{"compound": "ZrRuIr2", "space_group": "P4/mmm", "system": "(101) surface", "method": "r2SCAN meta-GGA", "work function φ [eV]": 4.3}
{"compound": "RbInTeSe", "space_group": "R3m", "method": "r2SCAN+rVV10", "magnetization M [μB per atom]": 0.0}
{"compound": "Ga2GeTe2", "space_group": "P3m1", "method": "HSE06 hybrid DFT", "computed direct gap Eg^dir [eV]": 0.96, "computed SOC-corrected band gap [eV]": 0.86}
{"compound": "NaBa2SrCaB3N6", "space_group": "C2/m", "method": "HSE06 hybrid DFT", "magnetization M [μB per atom]": 0.0}